Simulation summary

BEEF-vdW gives a two-dimensional structure of Bi<sub>4</sub>Sb<sub>2</sub>SeTe<sub>8</sub> in Cm (2-layer stack) (remark: doubtful) an ionization energy of 5.4 eV.

PBEsol predicts that the (100) surface of Ruddlesden-Popper Ba2ZrO4 in I4/mmm (10.4 Å film) has an ionization energy of 3.8 eV.

r²SCAN+rVV10 gives the α-quartz silica (0001) surface in P3<sub>2</sub>21 (film thickness 5.5 Å) an ionization energy of 8.6 eV. When SiO2 (amorphous) is measured, the ionisation energy is 9.4 eV.

HISS gives the (100) surface of ScAlO3 perovskite in Pnma (10.4 Å film) an ionization energy of 8.1 eV.

r2SCAN gives the CdMgTe<sub>5</sub>Zn<sub>3</sub> (11-20) surface in R3m (film thickness 4.4 Å) an ionization energy of 5.7 eV.

r2SCAN predicts that a thin film exposing the (10-10) face of Cl<sub>3</sub>CoK (roughly 12 angstroms thick, using the ordered phase's crystallographic axes, outermost potassium atoms replaced by sodium) (remark: doubtful: the run may have ended in a false, metastable or unconverged electronic or spin state) has an ionization energy of 5.5 eV.

PBEsol predicts that the N<sub>2</sub>TaW (11-20) surface in P3m1 (film thickness 7.5 Å) has an ionization energy of 3.7 eV.

v2-sregTM gives the GePdZr (010) surface in P2<sub>1</sub>/m (film thickness 3.9 Å) an ionization energy of 4.6 eV.

PBEsol predicts that the Sc<sub>2</sub>Se<sub>2</sub>Te (100) surface in Immm (film thickness 3.9 Å) has an ionization energy of 5.4 eV.

HSE12s gives the Ag<sub>2</sub>AlBO<sub>4</sub> (100) surface in I-4 (film thickness 9.6 Å) an ionization energy of 6.3 eV.

HSE06 gives the (111) surface of Li2PtH6 in Fm-3m (11.4 Å film) an ionization energy of 6.8 eV.

rSCAN gives a two-dimensional structure of MoS<sub>4</sub>W an ionization energy of 6.1 eV.